We ran r²SCAN+rVV10 on K₂NaAuO₂ [Ibam, No. 72] and found that its total magnetic moment per atom is 0.00 μB/atom.